At the GW (G0W0 from PBEsol) level, PbSi3C4 (P3m1) (+1.5% [11-20] uniaxial strain, lateral dimensions fixed) shows a theoretical minimum direct band gap of 1.767 eV.
At the DFT-PBE level, Ag3PO4 (C2/c) (under biaxial strain of +2% in the (010) plane) shows a theoretical minimum direct band gap of 0.821 eV.